Calculated properties

gas-phase dissociative ionization e⁻ + Te(tBu) → Te⁺ + tBu + 2 e⁻ by ωB97M-V//ωB97X-D3(BJ) (remark: not checked against measurements) -> reaction threshold energy from thermochemistry at 0 K 10.98 eV
missing O atom near the interface of a Si4O5N2 film on Si(001), 4.7 Å into the amorphous Si4O5N2 from interface 1, site bonded to 2 Si, EF at the VBM of Si, vs. O2 molecules by HSE06 hybrid DFT (remark: one site in one model; the defect moves or rebonds away from this site; probably a metastable form; not checked against measurements) -> E_f (q = +1) 6.45 eV
clean Ru(0001), reaction Ru(EtCp)2 → C14H17Ru* + H* (by C-H scission; Ru(EtCp)2 = bis(ethylcyclopentadienyl)ruthenium) at a full inhibitor layer of N,N-dimethylaniline (bound by PhNMe2 → C8H10N* + ½ H2; 1.9 per nm²), less one molecule per cell,, 1.57 nm² supercell, gas pressure 10 Pa by transition-state theory on optB88-vdW//r2SCAN+rVV10 (remark: not checked against measurements; assumes that the H is carried off; from a constrained structure, not a true saddle; with estimated vibrations) -> log10 of net reaction events per site per second at 150 °C, disregarding competing reactions 4.2, log10 of net reaction events per site per second at 250 °C, disregarding competing reactions 4.1, log10 of net reaction events per site per second at 350 °C, disregarding competing reactions 4.1
wurtzite GaN with Sc on 8.33% of the cation sites, (0001) film at -3% biaxial strain, one quasi-random Ga44Sc4N48 cell by DFT-LDA (remark: the same calculation in r2SCAN+rVV10 missed its lab check) -> optical dielectric constant normal to the c-axis 5.62, electronic contribution-only relative permittivity ε∞,33, 3 ∥ c 6.01
amorphous 3:1:2 indium-gallium-zinc oxide, O atom (bonded to 4 In; 3.91 Å from the defect) at interstitial H (charge -1; as a hydroxyl; nearest metals In at 2.3 Å, In at 2.4 Å, In at 2.4 Å, In at 2.8 Å and In at 2.9 Å) by HSE06 on r2SCAN geometries (remark: such values missed their lab check; a learned potential made the glass; it may ionize in a larger cell; metals trap two of the electrons, and in HSE06 such forms are almost never as stable as charge +1) -> C_Q(¹⁷O) 2.44 MHz
Cl-covered Cu(110) at a coverage of 8.4 Cl atoms/nm², starting from the clean surface, removal of one surface atom as Cu(g), lateral cell area of 0.72 nm² by rev-vdW-DF2//r2SCAN+rVV10 (remark: not checked against measurements; an upper bound) -> lowest removal energy found among the sites, with any ligands supplied by the surface 3.69 eV
wurtzite GaN (P63mc), interstitial W, net spin 1 μB at charge +5 and 0 μB at charge +4 by HSE06 hybrid DFT (remark: an unsure charge correction; from an extrapolated curve; such barriers missed their lab check, and real ones can be far lower) -> Eb,n (classical, CC diagram, q = +5 before capture) 2.37 eV
zinc blende SiGe, substitutional mercury impurity at the silicon site, ordered alloy, total magnetic moment 2 μB for q = 0 and 1 μB for q = -1 by HISS + one-dimensional multiphonon theory with HSE06 coupling (remark: the spin is unsure; the carrier changes its orbital on the way; from an extrapolated curve; other routes probably dominate; such values missed their lab check badly, and real capture can be far faster) -> hole capture cross section by direct multiphonon emission at 300 K for the defect in charge state -1 6e-17 cm²
amorphous 2:1:1 indium-gallium-zinc oxide, O atom (bonded to 1 In and 3 Zn; 3.12 Å from the defect) (the lower in coupling of 2 such) at interstitial H (charge -1; as H on metal; nearest metals Zn at 1.6 Å, In at 2.1 Å, Ga at 2.7 Å, Zn at 2.8 Å and In at 3.2 Å) by r2SCAN meta-GGA (remark: such values missed their lab check; a learned potential made the glass; usually not the lowest form at this charge) -> C_Q(¹⁷O) -2.61 MHz, η (EFG) 0.55
amorphous MoO3 slab with a surface OH density of 4.1 per nm², modeling the native oxide on molybdenum, reaction Ru(tmm)(CO)3 → Ru(tmm)(CO)2* + CO (Ru(tmm)(CO)3 = tricarbonyl(trimethylenemethane)ruthenium) at a full inhibitor layer of acetic acid (bound by AcOH + OH* → C2H3O2* + H2O; 4.1 per nm²), lateral cell area: 1.46 nm² by HSE06-D3(BJ)//r2SCAN+rVV10 (remark: not checked against measurements; a structure isn't fully relaxed; from a constrained structure, not a true saddle; one patch of a glass that a learned potential made; the reference layer relaxed to a lower form) -> activation barrier from the adsorbed state 1.71 eV
Ge(100)-2×1:H, with a single H on every dimer atom, reaction Ge-H* + SiH3Cl → Ge-SiH3* + HCl, 1.28 nm² supercell, gas pressure 10 Pa by transition-state theory on HSE06-D3(BJ)//r2SCAN+rVV10 (remark: r2SCAN+rVV10 missed its lab check on sticking probabilities; with estimated vibrations) -> log10 of the rate constant from the adsorbed state in s⁻¹ at 250 °C -3.3
Y in place of Hf paired with a vacancy of O at the 180° domain wall on (010) in polar orthorhombic (Pca21) Hf0.5Zr0.5O2, with the tetragonal pattern reversed and the polar layers in register, which is locally Pbca, cations ordered in planes that alternate along c, charge +1, defect at (0, 0, 0) and (0.25, -0.25, 0.25) of the non-polar parent's cell, 3-fold O site, one defect per 53 Å² of wall by PBEsol on r2SCAN+rVV10 geometries (remark: not checked against measurements; uncorrected for its images' field, which can attract the wall) -> binding energy between defect and domain wall, Eb > 0 for attraction 0.033 eV, absolute value of the defect energy difference between the two domains 0.000 eV
methyl-functionalized amorphous SiO2 (model of SiOCH) with 2.8 Si-CH3/nm² and 1.4 OH/nm², reaction OH* + Hthd → thd* + H2O (Hthd = 2,2,6,6-tetramethyl-3,5-heptanedione (enol)), lateral cell area: 1.45 nm² by rev-vdW-DF2//r2SCAN+rVV10 (remark: r2SCAN+rVV10 missed its lab check on barriers; a higher saddle may lie on the way; one patch of a glass that a learned potential made; the slab may have a lower form) -> activation barrier from the adsorbed state 1.93 eV, transition-state energy relative to the separated reactants 0.93 eV
CHCHCC adsorbed on the Al/Rh termination of RhAl(110) by RPBE//rev-vdW-DF2 (remark: the same calculation in rev-vdW-DF2 missed its lab check) -> reaction energy of formation from gaseous CH4 and gaseous H2 7.12 eV
ZnO:Zr (P63mc, [Zr] = 2.6×10²¹ cm⁻³, 6.25% of Zn sites), periodic dopants in the neutral charge state, lattice vectors of the r2SCAN-relaxed undoped host, spin-orbit effects omitted by TASK on r2SCAN geometries (remark: the same calculation in HSE06 missed its lab check) -> EF − EV 4.019 eV, optical band gap widening 2.309 eV, electron optical mass 0.711 mₑ, Drude plasma frequency 3.20 eV
hydrogenated a-SiCN containing 39 atom % H (Si36N22C28H54 supercell), reaction Si-C + H2 → Si-H + H-C of one molecule with one Si-C bond, at one 1.89 Å Si–C bond selected for a low-energy product, attacked Si coordinated by 1 H, 1 N and 2 C, leaving C by 1 H and 3 Si at 90°, 110° and 146° to that bond by PBE0-D3(BJ) on r2SCAN+rVV10 geometries (remark: barely checked against measurements; the glass is a bond-switching model; probably about 0.2 eV too low, to judge by coupled cluster on molecules) -> ETS (vs. free gas + empty glass) 2.22 eV, transition-state energy above the molecule's lowest state beside the bond 2.35 eV